At the PBE+D3(BJ) level, a sheet of 4H-SnS2 (space group P63mc) (1 layer) shows a CBM depth below vacuum of 5.2 eV. When SnS2 (P-3m1) is measured, the electron affinity is 4.24 eV.
According to DFT-LDA, a sheet of WMoS3Te (remark: doubtful) has a CBM depth below vacuum of 4.7 eV.
According to DFT-LDA, a free-standing 2D crystal of Hf3ZrS4Se4 (space group Pm, monoclinic) (number of layers: 1) has a CBM depth below vacuum of 5.4 eV.
At the DFT-LDA level, a (001)-oriented rock-salt lead sulphide surface (14.8-Å-thick slab) shows a CBM depth below vacuum of 3.9 eV. In experiments on PbS (Fm-3m), the electron affinity is 4.6 eV (300 K).